Simulation summary

| crystal | system | theory | remark | activation barrier from the adsorbed reactant [eV] |
|---|---|---|---|---|
| reaction Ru(dmbd)(CO)* → Ru(dmbd)* + CO* on Ru(10-11) | dmbd: 2,3-dimethylbutadiene | rev-vdW-DF2 | this method missed its lab check | 0.34 |